Computed values

rhombohedral Th-Tc compound ThTc2 (space group R-3m) / DFT (PBE) / calculated density: 12.12 g/cm^3 / crystal binding energy relative to isolated atoms: 6.79 eV per atom / density of states at the Fermi energy: 1.31 per eV per atom
orthorhombic ZrSb2 (zirconium diantimonide) (space group Pnma) / DFT (PBEsol) / calculated density: 7.91 g/cm^3 / density of states at the Fermi energy: 0.21 per eV per atom
norbergite-type Al3BO6 / r2SCAN meta-GGA / calculated density: 3.77 g/cm^3 / decomposition energy (negative if stable): 14 meV per atom / crystal binding energy relative to isolated atoms: 6.53 eV per atom
orthorhombic InOF (indium oxyfluoride) (space group Fddd) / DFT (PBEsol) / calculated density: 6.25 g/cm^3 [measured: density 6.6 g/cm³]
tetragonal AgInTe2 (silver indium telluride) (space group I-42d) / r2SCAN meta-GGA / calculated density: 5.82 g/cm^3 / decomposition energy (negative if stable): -37 meV per atom / crystal binding energy relative to isolated atoms: 2.83 eV per atom [measured: density 6.05 g/cm³ (chalcopyrite, 298 K), cohesive energy 2.68 eV per atom (mass spectrometry)]
fcc elemental silver / r2SCAN meta-GGA / calculated density: 10.35 g/cm^3 / decomposition energy (negative if stable): -1 meV per atom / crystal binding energy relative to isolated atoms: 2.87 eV per atom / density of states at the Fermi energy: 0.26 per eV per atom [measured: density 10.49 g/cm³ (cubic), cohesive energy 2.95 eV per atom (0 K)]
trigonal NaCuZnS2 (sodium copper zinc sulfide) (space group P3m1) / r2SCAN meta-GGA / calculated density: 3.96 g/cm^3 / decomposition energy (negative if stable): 25 meV per atom / crystal binding energy relative to isolated atoms: 3.33 eV per atom
tetragonal Lu5ScGa10O24 (lutetium scandium gallium oxide) (space group I4_122) / r2SCAN meta-GGA / calculated density: 7.43 g/cm^3 / decomposition energy (negative if stable): 9 meV per atom / crystal binding energy relative to isolated atoms: 5.83 eV per atom
rhombohedral LaEuN2 (lanthanum europium nitride) (space group R-3m) / r2SCAN meta-GGA / calculated density: 7.61 g/cm^3 / decomposition energy (negative if stable): 32 meV per atom / crystal binding energy relative to isolated atoms: 5.20 eV per atom / density of states at the Fermi energy: 0.81 per eV per atom
CdUO4 (space group Cmmm) / r2SCAN meta-GGA / calculated density: 8.05 g/cm^3 / decomposition energy (negative if stable): -61 meV per atom / crystal binding energy relative to isolated atoms: 5.64 eV per atom
Tl2TiO3 (space group Cmc21) / r2SCAN meta-GGA / calculated density: 8.11 g/cm^3 / decomposition energy (negative if stable): 75 meV per atom / crystal binding energy relative to isolated atoms: 4.90 eV per atom
rhombohedral Tl3ErTeO6 (space group R-3c) / r2SCAN meta-GGA / calculated density: 8.46 g/cm^3 / decomposition energy (negative if stable): 170 meV per atom
monoclinic ZrSnO4 (zirconium tin oxide) (space group P2/c) / r2SCAN+rVV10 / calculated density: 6.26 g/cm^3 / decomposition energy (negative if stable): 43 meV per atom / crystal binding energy relative to isolated atoms: 6.31 eV per atom
tetragonal Na-Hf-Tc-Au compound NaHf4Tc3Au2 (space group P4/mmm) / r2SCAN meta-GGA / calculated density: 12.74 g/cm^3 / decomposition energy (negative if stable): 19 meV per atom / crystal binding energy relative to isolated atoms: 5.73 eV per atom / density of states at the Fermi energy: 0.60 per eV per atom
tetragonal NaAlSe2 (sodium aluminum selenide) (space group I4/mcm) / r2SCAN meta-GGA / calculated density: 3.73 g/cm^3 / decomposition energy (negative if stable): 24 meV per atom / crystal binding energy relative to isolated atoms: 3.64 eV per atom
monoclinic AgCuO2 (silver copper oxide) (space group C2/m) / r2SCAN meta-GGA / calculated density: 7.03 g/cm^3 / decomposition energy (negative if stable): 28 meV per atom / crystal binding energy relative to isolated atoms: 3.59 eV per atom / density of states at the Fermi energy: 0.15 per eV per atom